Task: estimate the r2SCAN+rVV10 result for La2InSi2 in Immm.
Answer: volume per atom 25 Å^3/atom

Task: estimate the PET-MAD-S 1.6 (machine-learned potential) result for Fr2GeCl4 in I4/mmm (remark: without LO-TO splitting).
Answer: top zone-centre optical mode 184 cm^-1

Task: estimate the r²SCAN result for AgScS2 in P-4m2.
Answer: ΔHf -1.3 eV per atom

Q: What does vdW-DF give for V5Zn in Cmmm?
A: The mean density of states in a window of roughly ±0.2 eV centred on EF is 1.199 states/eV per atom.

Q: What does HSE06 give for triclinic Sn2HgMgAsP3 in #1?
A: The ΔHf is -0.2 eV per atom.

Task: estimate the HSE06 result for orthorhombic Th2SiGeSe2 in #71.
Answer: calculated energy gap 0.0 eV

Q: What does HSE12s give for cubic Ag3Ni in #221?
A: The calculated energy gap is 0.0 eV.

Task: estimate the SOGGA result for orthorhombic MoTiGe2Si2 in #38 (-2% uniaxial strain along [001]).
Answer: mean density of states in a window of roughly ±0.2 eV centred on EF 0.409 states/eV per atom, strain energy 6.357 meV atom⁻¹ and axial stress under uniaxial loading (tensile positive) -7.120 GPa

Task: estimate the r2SCAN+SOC result for tetragonal AlZnCuIr in #119.
Answer: volume per atom 13 Å^3/atom

Task: estimate the rSCAN result for Ti2TaNbN4 in P3m1.
Answer: mean density of states in a window of roughly ±0.2 eV centred on EF 0.368 states/eV per atom

Task: estimate the PBEsol result for orthorhombic Cu2PtNiSr4P4 in #44 (+1% biaxial strain in the (001) plane).
Answer: strain energy 1.779 meV atom⁻¹ and mean biaxial stress (tension positive) 1.504 GPa

Task: estimate the PBEsol result for BaGeAs2O8 in C2/m (+1% biaxial strain in the (001) plane, other dimensions held).
Answer: strain energy 1.758 meV atom⁻¹ and mean biaxial stress (tension positive) 1.978 GPa

Task: estimate the r²SCAN result for RbCrF6 in R-3.
Answer: volume per atom 15 Å^3/atom

Q: What does r²SCAN give for monoclinic GaIn3P2Sb2 in #8 (at 2 GPa) (remark: without LO-TO splitting)?
A: The top zone-centre optical mode is 334 cm^-1.

Task: estimate the r²SCAN result for monoclinic V2InAlO8 in #12.
Answer: B0 105 GPa

Q: What does r2SCAN+SOC give for Mg3In in P63/mmc?
A: The volume per atom is 22 Å^3/atom.